Fe3Co2Pt (Cmmm, #65)
functional: PBEsol
density of states within about 0.2 eV of the Fermi level: 1.020 states/eV per atom
spin polarisation near the Fermi level: -71.09 %
largest spin moment on one atom: 2.833 μB

ZrTi2NbN4 (P2/m)
functional: LDA
density of states within about 0.2 eV of the Fermi level: 0.414 states/eV per atom

TiTaC2 (P4/mmm)
functional: LDA
density of states within about 0.2 eV of the Fermi level: 0.293 states/eV per atom
mean Fermi velocity: 6.808 10⁵ m/s

KIn2CP (P4mm, #99), -2.25% biaxial strain in the (110) plane
functional: PBE
remark: doubtful
density of states within about 0.2 eV of the Fermi level: 0.147 states/eV per atom

KLaHfBiO6 (F-43m, #216)
functional: PBEsol
density of states within about 0.2 eV of the Fermi level: 0.217 states/eV per atom

WTiO4 (Cmmm), +3.38% shear strain between [100] and [010]
functional: r²SCAN
density of states within about 0.2 eV of the Fermi level: 0.579 states/eV per atom

CoFe (R-3m, #166)
functional: PBEsol
remark: doubtful
density of states within about 0.2 eV of the Fermi level: 1.271 states/eV per atom
spin polarisation near the Fermi level: -33.27 %

NbWAsP3 (Cm, #8), +2.4% biaxial strain in the (001) plane, other dimensions held
functional: revPBE
density of states within about 0.2 eV of the Fermi level: 0.455 states/eV per atom